Calculated properties

monoclinic LaZrF7 [P21/m] / r2SCAN+rVV10 / mass per unit volume 5.21 g/cc / signed distance to the hull of all other phases (positive above) 17 meV per atom / E_coh 6.10 eV per atom
monoclinic AsSeI [C2/m] / r2SCAN+rVV10 / mass per unit volume 5.34 g/cc / signed distance to the hull of all other phases (positive above) 6 meV per atom / E_coh 2.58 eV per atom
tetragonal U4NiSi3 [I4/mcm] / r²SCAN / mass per unit volume 12.34 g/cc / E_coh 5.44 eV per atom / D(E_F) 1.08 per eV per atom
cubic Ba2SnTe4 [Fd-3m] / r²SCAN / mass per unit volume 4.82 g/cc / E_coh 3.45 eV per atom / D(E_F) 0.09 per eV per atom
Bi2CuMnO6 [P1] / r²SCAN / mass per unit volume 8.72 g/cc / signed distance to the hull of all other phases (positive above) 45 meV per atom / E_coh 4.24 eV per atom
orthorhombic Cs2CuHgO3 [Imma] / r²SCAN / mass per unit volume 5.20 g/cc / signed distance to the hull of all other phases (positive above) 119 meV per atom / E_coh 2.98 eV per atom / D(E_F) 0.11 per eV per atom
cubic AgBa2TaO6 [Fm-3m] / PBE / mass per unit volume 7.47 g/cc / signed distance to the hull of all other phases (positive above) 85 meV per atom / E_coh 5.52 eV per atom / D(E_F) 0.27 per eV per atom
monoclinic Rb3GdF6 [P21/c] / r2SCAN+rVV10 / mass per unit volume 4.23 g/cc / signed distance to the hull of all other phases (positive above) 35 meV per atom / E_coh 4.75 eV per atom
monoclinic Li4Mg3Hg2 [C2/m] / r²SCAN / mass per unit volume 4.76 g/cc / E_coh 1.59 eV per atom / D(E_F) 0.30 per eV per atom
monoclinic SrB2O3F2 [P21] / r²SCAN / mass per unit volume 4.10 g/cc / signed distance to the hull of all other phases (positive above) 9 meV per atom / E_coh 6.25 eV per atom
orthorhombic Cs2NiSb2 [Ibam] / r²SCAN / mass per unit volume 4.57 g/cc / signed distance to the hull of all other phases (positive above) 168 meV per atom / E_coh 2.55 eV per atom / D(E_F) 0.84 per eV per atom
orthorhombic Li2MnN2H2 [Ima2] / r2SCAN+rVV10 / mass per unit volume 2.71 g/cc / E_coh 3.55 eV per atom
orthorhombic Ca2AuN [Cmcm] / PBE / mass per unit volume 6.01 g/cc / signed distance to the hull of all other phases (positive above) -41 meV per atom / E_coh 3.83 eV per atom / D(E_F) 0.09 per eV per atom
Sc2FeSi2 [C2/m] / r²SCAN / mass per unit volume 4.09 g/cc
cubic CaCu3Rh4O12 [Im-3] / r²SCAN / mass per unit volume 6.87 g/cc / signed distance to the hull of all other phases (positive above) 6 meV per atom / E_coh 4.61 eV per atom / D(E_F) 0.49 per eV per atom
cubic ZrNbV4 [F-43m] / PBE / mass per unit volume 6.76 g/cc / E_coh 5.78 eV per atom / D(E_F) 2.06 per eV per atom
TaI2Cl2 [Immm] / r2SCAN+rVV10 / mass per unit volume 5.57 g/cc / signed distance to the hull of all other phases (positive above) -21 meV per atom / E_coh 3.89 eV per atom
rhombohedral CoCrO3 [R-3] / r2SCAN+U / mass per unit volume 5.79 g/cc / signed distance to the hull of all other phases (positive above) 60 meV per atom
CaLa3C [R-3m] / r2SCAN+rVV10 / mass per unit volume 4.84 g/cc / E_coh 4.63 eV per atom / D(E_F) 0.931 per eV per atom
orthorhombic CsZn2AlTe4 [Ama2] / PBE / mass per unit volume 4.39 g/cc / signed distance to the hull of all other phases (positive above) 20 meV per atom / E_coh 2.62 eV per atom
YAsTe [P4/nmm] / r2SCAN+rVV10 / mass per unit volume 6.48 g/cc / E_coh 4.65 eV per atom / D(E_F) 0.316 per eV per atom
RbNb3O2N4 [Immm] / r2SCAN+rVV10 / mass per unit volume 4.95 g/cc / signed distance to the hull of all other phases (positive above) 37 meV per atom / E_coh 6.23 eV per atom
GdGa3 [P63/mmc] / r²SCAN / mass per unit volume 7.81 g/cc / signed distance to the hull of all other phases (positive above) -5 meV per atom / E_coh 3.71 eV per atom / D(E_F) 0.24 per eV per atom
CuZn2AlSe4 [I-4] / r2SCAN+rVV10 / mass per unit volume 5.10 g/cc / signed distance to the hull of all other phases (positive above) 2 meV per atom / E_coh 3.54 eV per atom